Crystal & System & Functional & Remark & Ga 1s binding energy shift in the initial-state approximation, relative to the Ga mean in the pristine film [eV] & Initial-state Ga 1s core-level binding energy shift relative to the same atom in the defect-free structure [eV] \\
\hline
amorphous form of InGaZnO$_{4}$ & Ga atom (bonded to 4 O; 3.80 Å from the defect) at an O vacancy holding two H (charge 0; as two H on metals; the missing O was bonded to 3 In and 1 Zn; nearest metals In at 1.8 Å, Zn at 2.0 Å, In at 2.2 Å, In at 2.6 Å and Ga at 3.5 Å) & r2SCAN & not checked against measurements; a learned potential made the glass; includes a lasting rearrangement of the glass; with the core hole its sign may differ & -0.28 & -0.22 \\